First-principles data

| crystal | symmetry | theory | result |
|---|---|---|---|
| orthorhombic Cs2PbGeO4 | Pmmn | r2SCAN shifted to the HSE06 gap | onset of direct absorption at 1 per μm 4.42 eV; calculated onset above band gap 0.28 eV; onset of direct absorption at 10 per μm 4.58 eV; direct absorption at 589 nm 0.00 per μm; efficiency of an ideal solar cell 0.5 μm thick by direct absorption 0.0 % |
| monoclinic C12H14N8S2 | C2/c | r2SCAN+rVV10 | energy above hull 277 meV/atom; cohesive energy 4.65 eV/atom; density 1.56 g/cm³ |
| monoclinic Rb2CuVI6 (rubidium copper vanadium iodide) | C2 | r2SCAN+U+rVV10 | field gradient Vzz (Rb) -1.89 ×10²¹ V/m²; field gradient's asymmetry (Rb) 0.47; quadrupole coupling size (Rb) 6.11 MHz; highest NQR line (Rb) 3.17 MHz; field gradient Vzz (Cu) 1.49 ×10²¹ V/m²; field gradient's asymmetry (Cu) 0.72 |
| orthorhombic Rb2TeS | Pnma | r2SCAN+SOC | valence spin splitting 0.00 meV; valence spin splitting coefficient α 0.00 eV Å; conduction spin splitting 0.00 meV; conduction spin splitting coefficient α 0.00 eV Å |
| rhombohedral intermetallic Sc5In2 | R-3m | r2SCAN meta-GGA | colour CIELAB (L*) 77; colour CIELAB (a*) 1; colour CIELAB (b*) 5; colour CIELAB (C*) 6 |
| hexagonal intermetallic La3AuAl3Sn2 | P-62m | r2SCAN meta-GGA | resistivity times mean free path along worst axis 34.9 ×10⁻¹⁶ Ω m² |
| tetragonal AcTeCl | P4/nmm | r2SCAN shifted to the HSE06 gap+SOC | refractive index at long wavelengths 2.52; electronic permittivity 6.35; refractive index at 589 nm 2.72; birefringence at long wavelengths 0.142; birefringence at 589 nm 0.226; onset of direct absorption at 1 per μm 2.04 eV |
| monoclinic Y3CuTe2 (yttrium copper telluride) | C2/m | r2SCAN+rVV10 | elastic constant (C46) 18.1 GPa |
| FeRuIrGa | F-43m | r2SCAN meta-GGA | states at the Fermi level per eV per atom of its element (Fe 3d) 0.18; states at the Fermi level per eV per atom of its element (Ru 4d) 0.70; states at the Fermi level per eV per atom of its element (Ir 5d) 0.41; states at the Fermi level per eV per atom of its element (Ga 4s) 0.016; states at the Fermi level per eV per atom of its element (Ga 4p) 0.076 |
| SrCr3(P2O7)2 | P21/c | r2SCAN+U | mean Bader basin volume (Sr) 18.5 Å³; mean Bader basin volume (Cr) 10.6 Å³; mean Bader basin volume (P) 2.8 Å³; mean Bader basin volume (O) 15.1 Å³ |
| orthorhombic intermetallic MgRh2Ir | Imm2 | r2SCAN meta-GGA | mean Bader basin volume (Mg) 4.9 Å³; mean Bader basin volume (Rh) 16.4 Å³; mean Bader basin volume (Ir) 19.2 Å³ |
| monoclinic Ca2Mn2Si2C | C2/m | r2SCAN meta-GGA | magnetic moment 0.00 μB/atom |